Cs2Rb2Au2AsP in Pm, no. 6
functional: rSCAN
remark: doubtful: it includes the strain energy of another functional's geometry
energy of mixing from CsRbAuP and CsRbAuAs in the Ama2 structure: 0.021 meV/atom